DFT results

zinc-blende GaAs, aluminum at an interstitial site, q = +3, defect density 1×10²⁰ cm⁻³, without phonon-carrier scattering
functional: HSE06 (partly with r2SCAN force constants) + T-matrix and Boltzmann transport
remark: the same calculation in r2SCAN missed its lab check on dopants that give free carriers; the defect's scattering is probably a little low
lattice thermal conductivity κ_L at room temperature for a boundary mean free path of 20 nm: 5.09 W/mK
lattice thermal conductivity κ_L at room temperature for a boundary mean free path of 100 nm: 9.69 W/mK
lattice thermal conductivity κ_L at room temperature for a boundary mean free path of 1000 nm: 18.0 W/mK

alpha-quartz SiO2 (P3221), As on Si's site, net spin 1 μB at charge 0 and 0 μB at charge -1
functional: HISS
remark: one charge is never the lowest (negative U)
mass-weighted displacement ΔQ between charge states 0 and -1: 3.18 amu^½ Å
maximum atomic displacement between charge states 0 and -1: 0.24 Å

the reaction CH2NH2* → CH2NH* + H* on Co/Si-terminated CoSi2(110)
functional: RPBE//rev-vdW-DF2
remark: not checked against measurements
reaction energy with each species adsorbed separately: -0.03 eV

hydroxyl-covered monoclinic HfO2(-111) with OH densities of 2.3 nm⁻² (terminal) and 2.3 nm⁻² (bridging), C atom (in C2H3O2; bonded to 2 O and C) of reacted acetic acid (split into C2H3O2 (on Hf) and H (on O)), surface concentration Γ = 0.76 nm⁻²
functional: PBEsol ΔSCF on r2SCAN+rVV10 geometries
remark: its lab check passed, but had no case like this; other products may be lower; less sure, as electrons probably drifted into a level that the hole pulls down
C 1s binding energy (referenced to the vacuum level of the adsorbate-free surface, calibrated to one measured line): 293.76 eV